Calculated properties

Ni (Fm-3m), Cd impurity on the (100) surface, unreconstructed vicinal (9 -1 1) surface, steps along [011], terrace width 11.0 Å, one Cd per 7.3 Å of step length, Cd substituting for a surface-layer Ni atom in the middle of the terrace
functional: DFT (PBEsol)
remark: converged only to about 0.04 eV
work function change relative to the clean surface: -0.10 eV

Cu (Fm-3m), Sn impurity on the (111) surface, unreconstructed stepped (332) surface, 11.7 Å wide terraces, close-packed B steps with triangular microfacets, one first-layer Cu at the terrace center replaced by Sn every 7.6 Å parallel to the step
functional: DFT (PBEsol)
remark: converged only to about 0.04 eV
work function change relative to the clean surface: -0.06 eV